## ScPt4ZnGa2 (P4/mmm, no. 123)
r²SCAN results
mean atoms-in-molecules (AIM) charge on Sc: 1.65 e
mean atoms-in-molecules (AIM) charge on Pt: -0.94 e
mean atoms-in-molecules (AIM) charge on Zn: 0.68 e
mean atoms-in-molecules (AIM) charge on Ga: 0.71 e

## Ca2PuIr2 (Immm)
r²SCAN results
mean atoms-in-molecules (AIM) charge on Ca: 1.33 e
mean atoms-in-molecules (AIM) charge on Pu: 0.75 e
mean atoms-in-molecules (AIM) charge on Ir: -1.71 e

## Sr3Sc2In9 (Immm)
r²SCAN results
mean atoms-in-molecules (AIM) charge on Sr: 1.33 e
mean atoms-in-molecules (AIM) charge on Sc: 1.34 e
mean atoms-in-molecules (AIM) charge on In: -0.74 e

## Ag2P7 (C2/m, no. 12)
r²SCAN results
mean atoms-in-molecules (AIM) charge on Ag: 0.23 e
mean atoms-in-molecules (AIM) charge on P: -0.06 e

## Na2Ni3F8 (C2/m, no. 12)
r²SCAN+U results
mean atoms-in-molecules (AIM) charge on Na: 0.91 e
mean atoms-in-molecules (AIM) charge on Ni: 1.47 e
mean atoms-in-molecules (AIM) charge on F: -0.78 e

## KPt4Ge4 (I422, no. 97)
r²SCAN results
mean atoms-in-molecules (AIM) charge on K: 0.79 e
mean atoms-in-molecules (AIM) charge on Pt: -0.81 e
mean atoms-in-molecules (AIM) charge on Ge: 0.61 e

## Ba4InBi8 (Pmm2, no. 25)
r²SCAN+rVV10 results
mean atoms-in-molecules (AIM) charge on Ba: 1.23 e
mean atoms-in-molecules (AIM) charge on In: -0.05 e
mean atoms-in-molecules (AIM) charge on Bi: -0.61 e

## C14H10N6 (P-1, no. 2)
r²SCAN+rVV10 results
mean atoms-in-molecules (AIM) charge on C: 0.24 e
mean atoms-in-molecules (AIM) charge on H: 0.09 e
mean atoms-in-molecules (AIM) charge on N: -0.71 e

## Y3Rh9In3Si2 (P-62m, no. 189)
r²SCAN results
mean atoms-in-molecules (AIM) charge on Y: 1.74 e
mean atoms-in-molecules (AIM) charge on Rh: -0.91 e
mean atoms-in-molecules (AIM) charge on In: 0.49 e
mean atoms-in-molecules (AIM) charge on Si: 0.75 e

## ScCu2Si (Cmcm, no. 63)
r²SCAN results
mean atoms-in-molecules (AIM) charge on Sc: 1.60 e
mean atoms-in-molecules (AIM) charge on Cu: -0.52 e
mean atoms-in-molecules (AIM) charge on Si: -0.56 e

## TiMnGe (P-62m, no. 189)
r²SCAN results
mean atoms-in-molecules (AIM) charge on Ti: 1.28 e
mean atoms-in-molecules (AIM) charge on Mn: 0.20 e
mean atoms-in-molecules (AIM) charge on Ge: -1.48 e

## LaAmO4 (R-3m)
r²SCAN results
mean atoms-in-molecules (AIM) charge on La: 2.17 e
mean atoms-in-molecules (AIM) charge on Am: 2.46 e
mean atoms-in-molecules (AIM) charge on O: -1.16 e

## lithiophorite (LiMn3Al2O6(OH)6)
r²SCAN+U+rVV10 results
mean atoms-in-molecules (AIM) charge on Li: 0.90 e
mean atoms-in-molecules (AIM) charge on Mn: 1.94 e
mean atoms-in-molecules (AIM) charge on Al: 2.60 e
mean atoms-in-molecules (AIM) charge on O: -1.31 e
mean atoms-in-molecules (AIM) charge on H: 0.63 e

## magnesium plumbide (Mg2Pb) (Pnma, no. 62)
r²SCAN results
mean atoms-in-molecules (AIM) charge on Mg: 1.45 e
mean atoms-in-molecules (AIM) charge on Pb: -2.89 e

## C9H12N4O4S (P-1)
r²SCAN+rVV10 results
mean atoms-in-molecules (AIM) charge on C: 0.76 e
mean atoms-in-molecules (AIM) charge on H: 0.17 e
mean atoms-in-molecules (AIM) charge on O: -1.20 e
mean atoms-in-molecules (AIM) charge on N: -1.04 e
mean atoms-in-molecules (AIM) charge on S: 0.05 e

## YZrSi (P4/nmm, no. 129)
r²SCAN results
mean atoms-in-molecules (AIM) charge on Y: 1.59 e
mean atoms-in-molecules (AIM) charge on Zr: 0.64 e
mean atoms-in-molecules (AIM) charge on Si: -2.22 e

## Sr2YZrO6 (P21/c, no. 14)
r²SCAN results
mean atoms-in-molecules (AIM) charge on Sr: 1.61 e
mean atoms-in-molecules (AIM) charge on Y: 2.20 e
mean atoms-in-molecules (AIM) charge on Zr: 2.64 e
mean atoms-in-molecules (AIM) charge on O: -1.35 e

## LaSc5Sb6 (C2/m, no. 12)
r²SCAN+rVV10 results
mean atoms-in-molecules (AIM) charge on La: 1.52 e
mean atoms-in-molecules (AIM) charge on Sc: 1.59 e
mean atoms-in-molecules (AIM) charge on Sb: -1.58 e

## Y2ScP2 (P4/mbm, no. 127)
r²SCAN results
mean atoms-in-molecules (AIM) charge on Y: 1.59 e
mean atoms-in-molecules (AIM) charge on Sc: 0.83 e
mean atoms-in-molecules (AIM) charge on P: -2.01 e

## Ta4Cr3Fe (Pmmm, no. 47)
r²SCAN results
mean atoms-in-molecules (AIM) charge on Ta: 0.46 e
mean atoms-in-molecules (AIM) charge on Cr: -0.29 e
mean atoms-in-molecules (AIM) charge on Fe: -0.98 e

## BiKrF7 (P21/c, no. 14)
r²SCAN+rVV10 results
mean atoms-in-molecules (AIM) charge on Bi: 3.00 e
mean atoms-in-molecules (AIM) charge on Kr: 1.05 e
mean atoms-in-molecules (AIM) charge on F: -0.58 e

## Ni3Rh3Pt2 (Pmmm)
r²SCAN results
mean atoms-in-molecules (AIM) charge on Ni: 0.34 e
mean atoms-in-molecules (AIM) charge on Rh: 0.00 e
mean atoms-in-molecules (AIM) charge on Pt: -0.50 e

## Sc8Cu2Ga (C2/m)
r²SCAN results
mean atoms-in-molecules (AIM) charge on Cu: -1.66 e
mean atoms-in-molecules (AIM) charge on Ga: -2.28 e

## La4Ni3Pd (Pmm2, no. 25)
r²SCAN results
mean atoms-in-molecules (AIM) charge on La: 1.20 e
mean atoms-in-molecules (AIM) charge on Ni: -1.14 e
mean atoms-in-molecules (AIM) charge on Pd: -1.37 e